CsPbP (R3m); PBEsol; calculated bandgap 0.64 eV
BaCo₃Pb₂ (P6/mmm); HSE06 (remark: doubtful: the cell isn't fully relaxed); calculated bandgap 0.00 eV
TaS₂ (tantalum disulphide), nanosheet, two layers, parallel, S over a hollow; r2SCAN; calculated bandgap 0.00 eV
Ca2ZrPbO6 (C2/m); r2SCAN+rVV10; calculated bandgap 2.63 eV
Mg4ZnHgAs4 (P3m1), 1 + 1 superlattice; HSEsol; calculated bandgap 0.57 eV
A15 Nb3Al (Pm-3n); HSE06; calculated bandgap 0.00 eV; vs observed: band gap = 0 eV (a metal, no gap)
BaSrGaNbO₆ (F4̄3m), 1 + 1 superlattice; optB88-vdW; calculated bandgap 3.40 eV
SnS2 (I-42d); HSE06; calculated bandgap 3.14 eV; vs observed: SnS2 (hexagonal, P-3m1): band gap = 2.3 eV
Hg₅ZnSeSTe₄ (P3m1), 1 + 1 superlattice; B3LYP; calculated bandgap 0.44 eV
Mg₂Ga₂S₅, nanosheet, two layers, turned 180°, S over S; HISS; calculated bandgap 3.00 eV
Pd2Te (P63/mmc); PBEsol+DMFT; calculated bandgap 0.00 eV
CaNiSnGe₂ (I4mm); PBEsol+DMFT; calculated bandgap 0.00 eV
V2Ru3Ir3 (R-3m), 2 + 2 superlattice; PBEsol; calculated bandgap 0.00 eV
Hf3Zr3MnInBi (P-6), 1 + 1 superlattice; HSE06; calculated bandgap 0.00 eV
Nb5RuGe2 (P-4m2); HSE06; calculated bandgap 0.00 eV
Mo₂RhNi (Pmmn); rSCAN; calculated bandgap 0.00 eV
TiTaRuCo₃ (R3m); HSEsol; calculated bandgap 0.00 eV
Pb₂Bi₂S₅, nanosheet, two layers, turned 180°, S over a deeper S; HSE06; calculated bandgap 1.30 eV
In₂SeS, nanosheet, two layers, parallel, S over Se; HSE06@PBE; calculated bandgap 2.03 eV
SiGeS₄ (Pc), 2 + 2 superlattice; evGW0@r2SCAN; calculated bandgap 4.60 eV
RhSnPb (Cmce), 1 + 1 superlattice; WC; calculated bandgap 0.00 eV
NbCoSi (F4̄3m); HSE06; calculated bandgap 1.58 eV
Pd2Si (Fm-3m); SCAN; calculated bandgap 0.00 eV; vs observed: Pd2Si (P-62m): band gap = 0 eV (a metal, no gap)
CsBaSb (P63/mmc); HSEsol; calculated bandgap 0.93 eV